Computed values

[B2GP-PLYP-D3(BJ)//ωB97X-D3(BJ)] gas-phase dissociative ionization e⁻ + ZnMe2(NMe3) → ZnMe(NMe3)⁺ + CH3 + 2 e⁻ (remark: not checked against measurements): thermochemical threshold Eth(0 K) = 7.72 eV
[PBE0-D3(BJ)//ωB97X-D3(BJ)] gas-phase electron-impact dissociative ionization P(SiH₃) + e⁻ → SiH₃⁺ + P + 2e⁻ (remark: not checked against measurements): thermochemical threshold Eth(0 K) = 10.92 eV
[B2GP-PLYP-D3(BJ)//ωB97X-D3(BJ)] the gas-phase dissociative ionization e⁻ + RhCp(chd) → RhCp⁺ + chd + 2 e⁻, chd: 1,3-cyclohexadiene (remark: not checked against measurements): thermochemical threshold Eth(0 K) = 10.31 eV
[ωB97M-V//ωB97X-D3(BJ)] gas-phase electron-impact dissociative ionization LiF + e⁻ → Li⁺ + F + 2e⁻ (remark: not checked against measurements): thermochemical threshold Eth(0 K) = 11.24 eV
[B2GP-PLYP-D3(BJ)//ωB97X-D3(BJ)] the gas-phase dissociative ionization e⁻ + Ru(acac)2 → Ru(acac)⁺ + acac + 2 e⁻, acac: acetylacetonato (remark: not checked against measurements): thermochemical threshold Eth(0 K) = 11.18 eV
[PBE0-D3(BJ)//ωB97X-D3(BJ)] MoF₃⁺ + NH₂ + 2e⁻ channel in electron ionization of gas-phase MoF₃(NH₂) (remark: not checked against measurements): thermochemical threshold Eth(0 K) = 12.39 eV
[CCSD(T)//ωB97X-D3(BJ)] gas-phase dissociative ionization e⁻ + tmeda → CH3NCH2CH2N(CH3)2⁺ (rearranged) + CH3 + 2 e⁻, parent molecule: tetramethylethylenediamine: thermochemical threshold Eth(0 K) = 8.05 eV
[B2GP-PLYP-D3(BJ)//ωB97X-D3(BJ)] gas-phase DEA reaction BCl(OH)₂ + e⁻ → B(OH)₂⁻ + Cl (remark: not checked against measurements): thermochemical threshold Eth(0 K) = 4.73 eV
[B2GP-PLYP-D3(BJ)//ωB97X-D3(BJ)] gas-phase EI fragmentation pathway CFClBr₂ + e⁻ → CClBr₂ + F⁺ + 2e⁻ (remark: this method's mean absolute error is over its lab check's limit): thermochemical threshold Eth(0 K) = 21.71 eV
[CCSD(T)//ωB97X-D3(BJ)] dissociative electron attachment to gas-phase FeI yielding I⁻ and Fe (remark: not checked against measurements; a ground state's spin is unsure): thermochemical threshold Eth(0 K) = -0.85 eV
[CCSD(T)//ωB97X-D3(BJ)] gas-phase dissociative electron attachment e⁻ + Zn(iPr)2 → Zn(iPr) + iPr⁻ (remark: not checked against measurements): thermochemical threshold Eth(0 K) = 2.92 eV
[r2SCAN-D4//ωB97X-D3(BJ)] gas-phase dissociative electron attachment e⁻ + InH(OiPr) → In(OiPr)⁻ + H (remark: not checked against measurements): thermochemical threshold Eth(0 K) = 0.69 eV